## In₂Co₃Ge (Cmmm)
HSE06 results
frequency of the lowest Γ-point optical mode (negative values denote imaginary frequencies): 79.39 cm-1

## Ge₃S₂SeTe₃ (R3)
r2SCAN+rVV10 results
frequency of the lowest Γ-point optical mode (negative values denote imaginary frequencies): -67.87 cm-1

## PtK₂S₂ (Immm)
PBEsol results
frequency of the lowest Γ-point optical mode (negative values denote imaginary frequencies): 87.83 cm-1
κ_l,avg (300 K): 3.466 W/(m·K)
mean phonon thermal conductivity κ_ph at 300 K, excluding phonon-isotope scattering: 3.495 W/(m·K)

## ordered Sn₀.₁₂₅Ge₀.₁₂₅Si₀.₇₅ (Pmm2)
GFN1-xTB (tight binding) results
frequency of the lowest Γ-point optical mode (negative values denote imaginary frequencies): 48.84 cm-1

## SnC₂N₄ (Pn3̄m)
HSE06 results
frequency of the lowest Γ-point optical mode (negative values denote imaginary frequencies): -133.8 cm-1

## FePdOTe (P4/nmm)
HSE06 results
remark: doubtful: it relaxed to a cell whose proportions differ from the given one's by over 8%
frequency of the lowest Γ-point optical mode (negative values denote imaginary frequencies): 37.03 cm-1

## TaPtSe3Te (Cm), -3.6% biaxial strain in the (100) plane
rVV10 results
frequency of the lowest Γ-point optical mode (negative values denote imaginary frequencies): 69.84 cm-1

## ordered GaTe₀.₅S₀.₅ (P6₃mc), under 1 GPa pressure
r2SCAN+D3(BJ) results
frequency of the lowest Γ-point optical mode (negative values denote imaginary frequencies): 21.57 cm-1

## AlGa₂P₂Sb (P3m1)
PBEsol results
frequency of the lowest Γ-point optical mode (negative values denote imaginary frequencies): 50.63 cm-1
κ_l,avg (300 K): 18.86 W/(m·K)
phonon thermal conductivity perpendicular to the c-axis at 300 K: 22.10 W/(m·K)
κ_L along the c axis at 300 K: 12.40 W/(m·K)
mean phonon thermal conductivity κ_ph at 300 K, excluding phonon-isotope scattering: 19.20 W/(m·K)

## GaSr₂Si₃ (Pmm2)
PBEsol results
frequency of the lowest Γ-point optical mode (negative values denote imaginary frequencies): -53.48 cm-1

## CaGa2O4 (P21/m), on the lattice of CaAl2O4
PBEsol results
frequency of the lowest Γ-point optical mode (negative values denote imaginary frequencies): 142.0 cm-1
ε_∞ (isotropic average): 3.861
directionally averaged long-wavelength refractive index: 1.965
observed: unstrained CaGa2O4 (phase not stated): refractive index 1.778 (at 589 nm, greatest principal value)

## ordered Al₁.₅In₀.₅SiO₅ (Pnn2), at the lattice parameters of Al₃GaSi₂O₁₀
r2SCAN results
frequency of the lowest Γ-point optical mode (negative values denote imaginary frequencies): 45.33 cm-1
ε_∞ (isotropic average): 2.779
directionally averaged long-wavelength refractive index: 1.667